LiTlSe2(110) in I-42d, #122, 10.5 Å film
functional: WC
electron affinity (EA): 4.66 eV

Bi4Sb2Se3Te6 in P3m1, #156, neutral bismuth-on-antimony antisite (next to 3 Se and 3 Te), 60-atom cell
functional: HISS
calculated widest gap in the density of states around E_F: 0.790 eV
calculated HOMO-LUMO gap: 0.790 eV

iridium monoboride(100) in P4/nmm, #129, 4.3 Å film
functional: DFT (r2SCAN)
⟨d_NN⟩: 2.018 angstrom
slab thickness d between the centres of the outermost atoms: 2.767 angstrom
shortest interatomic distance d_min: 1.975 angstrom

1T-zirconium(IV) telluride
functional: r2SCAN+rVV10
mean density of states in a window of roughly ±0.4 eV centred on E_F: 0.260 states/eV per atom